beta-Si3N4 (0001) with 6.0 OH and 6.0 NH groups per nm², reaction O-H* + Mo(NtBu)2(NMe2)2 → O-Mo(NtBu)(NHtBu)(NMe2)2* (Mo(NtBu)2(NMe2)2 = bis(tert-butylimido)bis(dimethylamido)molybdenum), slab cell with a surface area of 1.50 nm² / r²SCAN+rVV10 (remark: the slab has a lower form) / Bader partial charge on the reacting O atom in the transition-state structure -1.55 e / Bader partial charge on the reacting H atom in the transition-state structure 0.55 e / Bader partial charge on the reacting Mo atom in the transition-state structure 2.28 e / Bader partial charge on the reacting N atom in the transition-state structure -1.19 e
Si(100)-(2×1), with one H on each dimer atom, band of the antisymmetric deformation of CH3 bonded to N (the higher in wavenumber of 2 such; one mode per cell) at the reacting site after the step Si-H* + Hf(NEtMe)4 → Si-NEtMe* + HfH(NEtMe)3, 1.2 nm² cell / rev-vdW-DF2 (remark: the product may have lower forms) / harmonic normal-mode frequency 1456 1/cm